Calculated properties

[PBEsol] MoWCo8Pt2 in Pmn21, no. 31, superlattice with a 2 + 2 repeat: E_f = -0.1 eV/atom
[LDA] CdI2-type PdTe2: N(E) within ~0.4 eV of E_F = 0.480 states/eV per atom
[PBEsol+DMFT] RhBiS in P213, no. 198: computed electronic band gap = 0.6 eV
[vdW-DF-cx] In4AlBP2Bi4 in C222, no. 21, superlattice with a 2 + 2 repeat: N(E) within ~0.4 eV of E_F = 0.121 states/eV per atom
[PBEsol] CsKV2N4 in F-43m, no. 216: atomic volume = 17 A^3/atom
[r2SCAN] Pb2H2O2ClBr in P3m1, no. 156: effective mass of electrons = 0.55 m_0
[PET-OMat-S (machine-learned potential)] HfNi4Ag in F-43m, no. 216: E_f = -0.3 eV/atom
[SevenNet-0 (machine-learned potential)] TaNbMo8 in P4/n, no. 85, superlattice with a 2 + 2 repeat: shear modulus (VRH average) = 33.91 GPa, Young's modulus (Voigt–Reuss–Hill average) = 97.02 GPa, Voigt-Reuss-Hill Poisson ratio ν_VRH = 0.430, longitudinal sound speed in the polycrystalline material = 5.128 km s⁻¹, polycrystalline transverse sound velocity = 1.792 km s⁻¹, Θ_D (elastic) = 238.8 K
[MGGAC] TiCo3 in I4/mmm, no. 139 (remark: doubtful): N(E) within ~0.4 eV of E_F = 0.577 states/eV per atom, spin polarisation of the electronic states near the Fermi level = -59.08 %, max. atomic spin moment m_s = 1.584 Bohr magnetons
[PBEsol] LuScNi2Al4 in C2/m, no. 12, superlattice with a 2 + 2 repeat: E_f = -0.7 eV/atom
[PBEsol] K2AlRhSeS3 in Cm, 1 + 1 superlattice: E_f = -1.0 eV/atom
[r2SCAN] Y2BiO2 in I4/mmm, no. 139: N(E) within ~0.4 eV of E_F = 0.119 states/eV per atom
[PBEsol] MgCd2Ga in Cmcm: E_f = 0.0 eV/atom
[PBEsol] Ba2ZrPbO6 in C2/m, no. 12 (remark: doubtful): direction-averaged hole mass m_h (harmonic mean) = 1.768 m_0
[PBEsol] WNiRh in C2/m, 2 + 2 superlattice: atomic volume = 13 A^3/atom
[SevenNet-l3i5 (machine-learned potential)] AgAu in Pmma, 3 + 3 superlattice: bulk modulus = 113 GPa
[EAM (force field)] MgZrCo2Ni2 in P-4m2, no. 115, superlattice with a 2 + 2 repeat: atomic volume = 14 A^3/atom
[r2SCAN] Mn2PtNi3 in P4/mmm, no. 123 (remark: doubtful: it includes the strain energy of another functional's geometry): E_f = -0.2 eV/atom
[BEEF-vdW] ZnCN2 in R-3m, no. 166: effective mass of electrons = 0.63 m_0
[PBEsol] LaAlSe2 in Pm, no. 6: Θ_D (elastic) = 308.1 K
[HSE06] CsCN in R3m, no. 160: atomic volume = 26 A^3/atom
[PET-OMat-S (machine-learned potential)] V2FeRu in P4/mmm, no. 123, superlattice with a 1 + 1 repeat: atomic volume = 13 A^3/atom
[PET-OMAD-S (machine-learned potential)] AlGaSnBi2 in P4/nmm, 1 + 1 superlattice: shear modulus (VRH average) = 6.25 GPa, Young's modulus (Voigt–Reuss–Hill average) = 18.00 GPa, Voigt-Reuss-Hill Poisson ratio ν_VRH = 0.440, longitudinal sound speed in the polycrystalline material = 2.679 km s⁻¹, polycrystalline transverse sound velocity = 0.876 km s⁻¹, Θ_D (elastic) = 100.4 K
[LDA] Ni3GeTe2, sheet, two layers, parallel, Te over Ge: N(E) within ~0.2 eV of E_F = 0.570 states/eV per atom, interlayer binding energy of the bilayer = 0.376 J/m2
[EAM (force field)] Ta2Mo3W3 in Pmmn, no. 59, superlattice with a 2 + 2 repeat: shear modulus (VRH average) = 117.7 GPa, Young's modulus (Voigt–Reuss–Hill average) = 306.6 GPa, Voigt-Reuss-Hill Poisson ratio ν_VRH = 0.303, longitudinal sound speed in the polycrystalline material = 5.209 km s⁻¹, polycrystalline transverse sound velocity = 2.770 km s⁻¹, Θ_D (elastic) = 363.8 K
[PBEsol] ZrV2Mn in P4/mmm: E_f = 0.0 eV/atom
[HSE06] TiGeO4 in Cmmm, no. 65, superlattice with a 1 + 1 repeat: average distance from Ti to its 6 nearest neighbors = 1.944 Å
[HSE12] OsAl2 in Pnma, no. 62: atomic volume = 14 A^3/atom
[HSE06] Mg4NiPdAl2 in P-6m2, 3 + 3 superlattice: computed electronic band gap = 0.0 eV
[r²SCAN+D3(BJ)] SnGeSe4 in I-4, no. 82, superlattice with a 1 + 1 repeat (remark: doubtful: it includes the strain energy of another functional's geometry): E_f = -0.3 eV/atom
[MACE-MPA-0 (machine-learned potential)] ErIrGe3 in I4mm, no. 107: E_f = -0.5 eV/atom
[SevenNet-l3i5 (machine-learned potential)] HgGeBi2 in I-42d, no. 122: atomic volume = 37 A^3/atom